First-principles data

[DFT (r2SCAN)] NaCl-type gallium(III) nitride(100) slab, terminated by GaN over GaN: computed surface electronic gap = 0.68 eV
[r²SCAN+U] monoclinic barium chromate(V) (space group No. 5), neutral missing Cr atom (v_Cr), Cr-rich limit: net magnetic moment change Δμ = -6 Bohr magnetons
[DFT (r2SCAN)] tetragonal La2RuAgN (space group No. 123), neutral missing Ag atom (v_Ag), Ag-rich limit: ΔEf without atomic relaxation = 0.66 eV, net magnetic moment change Δμ = 0.0 Bohr magnetons
[DFT (r2SCAN)] tetragonal CaFeIrSi2 (space group No. 119), neutral missing Ir atom (v_Ir), Ir-rich limit: energy of formation = 3.02 eV
[r²SCAN+rVV10 with HSE06 band edges] HgGa4Sb4Te (space group R3m), Te vacancy, in the growth that favours it most: defect formation energy ΔHD,q (q = +2, EF = EV) = 1.50 eV, defect formation energy ΔHD,q (q = +1, EF = EV) = 1.60 eV, defect formation energy ΔHD,q (q = 0, EF = EV) = 1.07 eV, defect formation energy ΔHD,q (q = -1, EF = EV) = 1.27 eV, defect formation energy ΔHD,q (q = -2, EF = EV) = 1.59 eV
[r²SCAN with HSE06 band edges] orthorhombic yttrium tungstate, F atom occupying an O lattice site (F_O), Wyckoff position 8d at (0.24, 0.18, 0.48): zero-phonon line energy E_ZPL for capture of a hole by the defect with charge 0 = 4.26 eV, relaxation energy E_rel (hole capture, initial charge 0) = 1.81 eV, mean phonon energy ħω for hole capture at q = 0 = 55 meV, classical barrier ΔEb for non-radiative hole capture in the 0 charge state = 0.82 eV, emission peak energy for radiative hole capture in charge state 0 = 2.45 eV, spectral width of the emission at T = 300 K (h⁺ capture, initial q = 0) = 0.84 eV
[r²SCAN with HSE06 band edges] rhombohedral In3AlO6 (space group No. 148), H interstitial (H_i), at the allowed chemical potentials that minimize its formation energy: defect formation energy ΔHD,q (q = +1, EF = EV) = -1.58 eV, defect formation energy ΔHD,q (q = 0, EF = EV) = 1.72 eV
[r²SCAN+rVV10 with HSE06 band edges] trigonal Mo3Se4S2 (space group No. 156), missing S atom (v_S), 1b site (1/3, 2/3, 0.27): E(1-/0) - E_VBM = 0.71 eV, E_CBM - E(1-/0) = 0.15 eV
[r²SCAN with HSE06 band edges] monoclinic BaHI3O9 (space group No. 14), K atom occupying a Ba lattice site (K_Ba): photoluminescence linewidth at 300 K for recombination of a conduction-band electron with the defect in charge state 0 = 0.75 eV
[r²SCAN with HSE06 band edges] hexagonal Rb2ThF6 (space group No. 189), Th-on-Rb antisite defect (Th_Rb): spectral width of the emission at T = 300 K (h⁺ capture, initial q = +2) = 0.55 eV
[r²SCAN+rVV10 with HSE06 band edges] tetragonal In2AsP (space group No. 122), H interstitial (H_i), at the allowed chemical potentials that minimize its formation energy: formation energy with the Fermi level at midgap = 1.44 eV
[r²SCAN+rVV10] triclinic Tl4Ta2S11(110) slab (space group No. 2), terminated by TlS3 over Tl: surface energy σ = 0.20 J m-2
[RPA+ on HSE06's orbitals] hexagonal boron nitride, migration of the Na interstitial, q=+1 (remark: this method missed its lab check): Em in the (0 0 1) plane = 0.32 eV
[hybrid DFT (HSE06)] MgB12C2 (space group Imma), (101) surface, ending in MgC2 over 4 B, from the bulk band edges: ionization energy = 4.32 eV
[r²SCAN+rVV10 with HSE06 band edges] orthorhombic HgCd2SeS2 (space group No. 36), N atom occupying a S lattice site (N_S), at the allowed chemical potentials that minimize its formation energy: formation energy with the Fermi level at midgap = 3.86 eV
[r²SCAN with HSE06 band edges] Mg3P2 (space group Ia-3), interstitial P (remark: further charges may be stable): unpaired electron count at charge +3 = 0.00, unpaired electron count at charge 0 = 1, unpaired electron count at charge -1 = 0.00